Simulation summary

Q: What does RPBE on r²SCAN geometries give for Sn substituted at the W position in non-crystalline W36Si14N50 (unweighted average over sites) (remark: not checked against measurements; a learned potential made the glass; only 1 site gave a value; sites were chosen for an easy hop of the host's atom)?
A: The solute–vacancy binding energy for an adjacent W vacancy (positive = attraction) is 0.36 eV and the activation energy of the vacancy hop relative to that of W itself (difference in barriers minus vacancy binding) is -0.61 eV.

Q: What does RPBE on r²SCAN geometries give for B on W's site in amorphous W50Si20N30 (mean over sites) (remark: not checked against measurements; a learned potential made the glass; some hops don't start from their lowest state; some hops differ from the host atom's; only 2 sites gave a value; sites were chosen for an easy hop of the host's atom)?
A: The solute–vacancy binding energy for an adjacent W vacancy (positive = attraction) is -0.10 eV and the activation energy of the vacancy hop relative to that of W itself (difference in barriers minus vacancy binding) is 0.26 eV.

Task: estimate the RPBE on r²SCAN geometries result for Mg substituted at the W position in non-crystalline Ta40W35Si25 (unweighted average over sites) (remark: not checked against measurements; a learned potential made the glass; only 1 site gave a value; sites were chosen for an easy hop of the host's atom).
Answer: solute–vacancy binding energy for an adjacent W vacancy (positive = attraction) -0.09 eV, vacancy exchange barrier with a neighboring W vacancy 1.39 eV and activation energy of the vacancy hop relative to that of W itself (difference in barriers minus vacancy binding) -1.11 eV